harmonic transition-state theory on r2SCAN+rVV10//rev-vdW-DF2 gives the reaction Ir(hfac)(CO)2* → Ir(CF3C(O)CC(CF3)O)(CO)2* + H* on Ir(211) (hfac: hexafluoroacetylacetonate) (remark: the same calculation in rev-vdW-DF2 missed its lab check on barriers) a base-10 logarithm of the forward reaction rate constant in s⁻¹ at 200 °C of -1.8, a base-10 logarithm of the forward reaction rate constant in s⁻¹ at 300 °C of 0.9, a base-10 logarithm of the forward reaction rate constant in s⁻¹ at 400 °C of 2.8, a log10(k_rev/s⁻¹) at 300 °C, per site at unit coverages of -1.6 and a log10 of the reactive uptake coefficient per gas-surface collision at T = 300 °C of 0.0. harmonic transition-state theory on rev-vdW-DF2 predicts that the reaction RuH(PF3)4* → Ru(PF3)4* + H* on Ru(0001) (remark: this method missed its lab check on barriers; a bond is so stretched that an adsorbate may be little more than its pieces; the barrier may be too low, as DFT didn't follow the whole path) has a base-10 logarithm of the forward reaction rate constant in s⁻¹ at 200 °C of 7.7, a base-10 logarithm of the forward reaction rate constant in s⁻¹ at 300 °C of 8.6 and a base-10 logarithm of the forward reaction rate constant in s⁻¹ at 400 °C of 9.2. harmonic transition-state theory on RPBE//rev-vdW-DF2 predicts that the surface reaction TiI4* + SiI3* ⟶ TiI3* + SiI4* on the Si-terminated C54-TiSi2(111) slab (remark: close to its periodic image, so may depend on the cell's size) has a log10 of the forward rate constant in s⁻¹ at 200 °C, per site at unit coverages of 3.2, a log10 of the forward rate constant in s⁻¹ at 300 °C, per site at unit coverages of 4.8, a log10 of the forward rate constant in s⁻¹ at 400 °C, per site at unit coverages of 6.0 and a log10(k_rev/s⁻¹) at 300 °C, per site at unit coverages of 8.3. harmonic transition-state theory on RPBE//rev-vdW-DF2 gives the reaction CH3O* → HCHO* + H* on Si-terminated Mo3Si(110) a base-10 logarithm of the forward reaction rate constant in s⁻¹ at 200 °C of -0.7, a base-10 logarithm of the forward reaction rate constant in s⁻¹ at 300 °C of 1.5, a base-10 logarithm of the forward reaction rate constant in s⁻¹ at 400 °C of 3.1 and a log10(k_rev/s⁻¹) at 300 °C, per site at unit coverages of 10.5. harmonic transition-state theory on RPBE//rev-vdW-DF2 gives the reaction Al(CH3)* → Al* + CH3* on Al/Sc-terminated Al3Sc(111) precovered with 9.5 C per nm² (1.16 nm² cell) (remark: the surface itself rearranges; the layer rearranges into a higher form than its reference, and a lower one may exist; the layer has a lower arrangement that the search missed; the barrier may be far too high, as the path may not begin at the reactant's lowest pose; may include a further rebuilding of the surface) a base-10 logarithm of the forward reaction rate constant in s⁻¹ at 200 °C of 0.4, a base-10 logarithm of the forward reaction rate constant in s⁻¹ at 300 °C of 2.6 and a base-10 logarithm of the forward reaction rate constant in s⁻¹ at 400 °C of 4.2. harmonic transition-state theory on RPBE//rev-vdW-DF2 gives the step MoO2Br2* + H* → MoO2Br* + HBr* on Mo(110) with a preadsorbed H coverage of 10.7 nm⁻² (1.12 nm² cell) (remark: it may split as it lands; only an estimate, as no saddle converged; may be too fast, as any rise to the separated fragments isn't counted) a log10 of the forward rate constant in s⁻¹ at 200 °C, per site at unit coverages of -10.7, a log10 of the forward rate constant in s⁻¹ at 300 °C, per site at unit coverages of -6.1 and a log10 of the forward rate constant in s⁻¹ at 400 °C, per site at unit coverages of -2.9. harmonic transition-state theory on rev-vdW-DF2 gives CH2NCHC(CH2)O* + O* → CH2C(O)CHNCH* + OH* on Cu(111) (remark: this method missed its lab check on barriers) a log10 of the forward rate constant in s⁻¹ at 200 °C, per site at unit coverages of 3.4, a log10 of the forward rate constant in s⁻¹ at 300 °C, per site at unit coverages of 5.1, a log10 of the forward rate constant in s⁻¹ at 400 °C, per site at unit coverages of 6.3 and a log10(k_rev/s⁻¹) at 300 °C, per site at unit coverages of 5.6. harmonic transition-state theory on RPBE//rev-vdW-DF2 predicts that CH2CHC* → CHCHC* + H* on the N-terminated ε-TaN(10-11) surface has a base-10 logarithm of the forward reaction rate constant in s⁻¹ at 200 °C of 3.1, a base-10 logarithm of the forward reaction rate constant in s⁻¹ at 300 °C of 4.9, a base-10 logarithm of the forward reaction rate constant in s⁻¹ at 400 °C of 6.2 and a log10(k_rev/s⁻¹) at 300 °C, per site at unit coverages of 3.1. harmonic transition-state theory on r2SCAN+rVV10//rev-vdW-DF2 gives CH2CHCHCHO* dissociation to CH2CHCHCO* + H* at the (211) surface of rhodium (remark: the same calculation in rev-vdW-DF2 missed its lab check on barriers; the slab's lower magnetic state isn't used) a base-10 logarithm of the forward reaction rate constant in s⁻¹ at 200 °C of 5.9, a base-10 logarithm of the forward reaction rate constant in s⁻¹ at 300 °C of 7.1, a base-10 logarithm of the forward reaction rate constant in s⁻¹ at 400 °C of 7.9 and a log10(k_rev/s⁻¹) at 300 °C, per site at unit coverages of 6.3. harmonic transition-state theory on optB88-vdW//rev-vdW-DF2 predicts that the reaction Ti(NH)F* → Ti(NH)* + F* on N/Ti-terminated TiN(100) (remark: the same calculation in rev-vdW-DF2 missed its lab check on barriers) has a base-10 logarithm of the forward reaction rate constant in s⁻¹ at 200 °C of -8.7, a base-10 logarithm of the forward reaction rate constant in s⁻¹ at 300 °C of -4.9, a base-10 logarithm of the forward reaction rate constant in s⁻¹ at 400 °C of -2.2 and a log10(k_rev/s⁻¹) at 300 °C, per site at unit coverages of 6.6. harmonic transition-state theory on r2SCAN+rVV10//rev-vdW-DF2 gives CHNH* → CNH* + H* on Al/Ni-terminated NiAl(110) (remark: the same calculation in rev-vdW-DF2 missed its lab check on barriers) a base-10 logarithm of the forward reaction rate constant in s⁻¹ at 200 °C of 3.8, a base-10 logarithm of the forward reaction rate constant in s⁻¹ at 300 °C of 5.5, a base-10 logarithm of the forward reaction rate constant in s⁻¹ at 400 °C of 6.7 and a log10(k_rev/s⁻¹) at 300 °C, per site at unit coverages of 5.6. harmonic transition-state theory on r2SCAN+rVV10//rev-vdW-DF2 gives the reaction Al(N(CH3)2)F2* → Al(N(CH3)2)F* + F* on Al/Rh-terminated RhAl(110) (remark: the same calculation in rev-vdW-DF2 missed its lab check on barriers) a base-10 logarithm of the forward reaction rate constant in s⁻¹ at 200 °C of 4.3, a base-10 logarithm of the forward reaction rate constant in s⁻¹ at 300 °C of 5.9, a base-10 logarithm of the forward reaction rate constant in s⁻¹ at 400 °C of 7.0, a log10(k_rev/s⁻¹) at 300 °C, per site at unit coverages of 11.1 and a log10 of the reactive uptake coefficient per gas-surface collision at T = 300 °C of 0.0. harmonic transition-state theory on optB88-vdW//rev-vdW-DF2 predicts that MoOBr* → MoBr* + O* on the Si-terminated tetragonal MoSi2(112) surface (remark: the same calculation in rev-vdW-DF2 missed its lab check on barriers) has a base-10 logarithm of the forward reaction rate constant in s⁻¹ at 200 °C of 2.4, a base-10 logarithm of the forward reaction rate constant in s⁻¹ at 300 °C of 4.2, a base-10 logarithm of the forward reaction rate constant in s⁻¹ at 400 °C of 5.5 and a log10(k_rev/s⁻¹) at 300 °C, per site at unit coverages of 3.8. harmonic transition-state theory on RPBE//rev-vdW-DF2 predicts that CH3C(CH2)(CH3)N* dissociation to CH3C(CH2)CH3* + N* at the (110) surface of tungsten has a base-10 logarithm of the forward reaction rate constant in s⁻¹ at 200 °C of 6.0, a base-10 logarithm of the forward reaction rate constant in s⁻¹ at 300 °C of 7.3, a base-10 logarithm of the forward reaction rate constant in s⁻¹ at 400 °C of 8.2 and a log10(k_rev/s⁻¹) at 300 °C, per site at unit coverages of 2.1. harmonic transition-state theory on optB88-vdW//rev-vdW-DF2 gives the reaction Al(C2H5)2F* → Al(C2H5)F* + C2H5* on Al-terminated RuAl(100) (remark: the same calculation in rev-vdW-DF2 missed its lab check on barriers) a base-10 logarithm of the forward reaction rate constant in s⁻¹ at 200 °C of 4.3, a base-10 logarithm of the forward reaction rate constant in s⁻¹ at 300 °C of 5.8, a base-10 logarithm of the forward reaction rate constant in s⁻¹ at 400 °C of 6.8, a log10(k_rev/s⁻¹) at 300 °C, per site at unit coverages of 8.3 and a log10 of the reactive uptake coefficient per gas-surface collision at T = 300 °C of 0.0. harmonic transition-state theory on optB88-vdW//rev-vdW-DF2 gives the decomposition of adsorbed SiI3OC(CH3)(CHC(CH3)(O)) to adsorbed acetylacetonate and adsorbed SiI3 on the silicon-terminated (111) surface of NiSi2 (acac: acetylacetonate) (remark: the same calculation in rev-vdW-DF2 missed its lab check on barriers; a lower, chelated state may have been missed; only an estimate, as no saddle converged) a base-10 logarithm of the forward reaction rate constant in s⁻¹ at 200 °C of 6.6, a base-10 logarithm of the forward reaction rate constant in s⁻¹ at 300 °C of 7.8 and a base-10 logarithm of the forward reaction rate constant in s⁻¹ at 400 °C of 8.7. harmonic transition-state theory on rev-vdW-DF2 predicts that CHCC* → CCC* + H* on Ni/Si-terminated NiSi(111) (remark: this method missed its lab check on barriers) has a base-10 logarithm of the forward reaction rate constant in s⁻¹ at 200 °C of -3.5, a base-10 logarithm of the forward reaction rate constant in s⁻¹ at 300 °C of -0.5, a base-10 logarithm of the forward reaction rate constant in s⁻¹ at 400 °C of 1.6 and a log10(k_rev/s⁻¹) at 300 °C, per site at unit coverages of 4.2. harmonic transition-state theory on r2SCAN+rVV10//rev-vdW-DF2 gives the reaction Ni(EtCp)* → Ni* + (EtCp)* on Ni-terminated δ-Ni2Si(100) (axes b < a < c) (remark: the same calculation in rev-vdW-DF2 missed its lab check on barriers) a base-10 logarithm of the forward reaction rate constant in s⁻¹ at 200 °C of 3.1, a base-10 logarithm of the forward reaction rate constant in s⁻¹ at 300 °C of 4.9, a base-10 logarithm of the forward reaction rate constant in s⁻¹ at 400 °C of 6.1 and a log10(k_rev/s⁻¹) at 300 °C, per site at unit coverages of 9.6. harmonic transition-state theory on RPBE//rev-vdW-DF2 predicts that the reaction SiH2I2* → SiH2I* + I* on Si-terminated PtSi(011) (axes b < a < c) precovered with 3.8 CH2CHCH2 per nm² (1.58 nm² cell) (remark: the barrier may be too high, as the path starts above the reactants' lowest state; the reactant is unbound in this method, so this means little) has a base-10 logarithm of the forward reaction rate constant in s⁻¹ at 200 °C of 0.1, a base-10 logarithm of the forward reaction rate constant in s⁻¹ at 300 °C of 2.3 and a base-10 logarithm of the forward reaction rate constant in s⁻¹ at 400 °C of 3.8. harmonic transition-state theory on RPBE//rev-vdW-DF2 predicts that the reaction NbF2* → NbF* + F* on Si-terminated NbSi2(10-12) (remark: the surface itself rearranges; the saddle has no imaginary mode on a rigid slab) has a base-10 logarithm of the forward reaction rate constant in s⁻¹ at 200 °C of 8.6, a base-10 logarithm of the forward reaction rate constant in s⁻¹ at 300 °C of 9.3 and a base-10 logarithm of the forward reaction rate constant in s⁻¹ at 400 °C of 9.8. harmonic transition-state theory on optB88-vdW//rev-vdW-DF2 gives the reaction SiI* → I* + Si* on Si-terminated ZrSi2(021) (axes c < a < b) (remark: the same calculation in rev-vdW-DF2 missed its lab check on barriers) a base-10 logarithm of the forward reaction rate constant in s⁻¹ at 200 °C of 8.3, a base-10 logarithm of the forward reaction rate constant in s⁻¹ at 300 °C of 9.0, a base-10 logarithm of the forward reaction rate constant in s⁻¹ at 400 °C of 9.5 and a log10(k_rev/s⁻¹) at 300 °C, per site at unit coverages of 3.9. harmonic transition-state theory on RPBE//rev-vdW-DF2 gives Hf(NH2)I* → Hf(NH)I* + H* on Hf/N-terminated HfN(100) (remark: the program warned about an electronic state; the barrier may be too low, as DFT didn't follow the whole path) a base-10 logarithm of the forward reaction rate constant in s⁻¹ at 200 °C of 5.8, a base-10 logarithm of the forward reaction rate constant in s⁻¹ at 300 °C of 7.0, a base-10 logarithm of the forward reaction rate constant in s⁻¹ at 400 °C of 7.9 and a log10(k_rev/s⁻¹) at 300 °C, per site at unit coverages of 1.5. harmonic transition-state theory on r2SCAN+rVV10//rev-vdW-DF2 predicts that Mo(NH)(OH)* → Mo(OH)* + NH* on the Mo/N-terminated β-Mo2N(001) surface (remark: the same calculation in rev-vdW-DF2 missed its lab check on barriers) has a base-10 logarithm of the forward reaction rate constant in s⁻¹ at 200 °C of -1.7, a base-10 logarithm of the forward reaction rate constant in s⁻¹ at 300 °C of 1.2, a base-10 logarithm of the forward reaction rate constant in s⁻¹ at 400 °C of 3.2 and a log10(k_rev/s⁻¹) at 300 °C, per site at unit coverages of 7.4. harmonic transition-state theory on RPBE//rev-vdW-DF2 gives the reaction C2H5* → C2H4* + H* on Co/Si-terminated CoSi2(110) (remark: the barrier may be too low, as DFT didn't follow the whole path) a base-10 logarithm of the forward reaction rate constant in s⁻¹ at 200 °C of 4.5, a base-10 logarithm of the forward reaction rate constant in s⁻¹ at 300 °C of 5.9, a base-10 logarithm of the forward reaction rate constant in s⁻¹ at 400 °C of 6.9 and a log10(k_rev/s⁻¹) at 300 °C, per site at unit coverages of 5.7.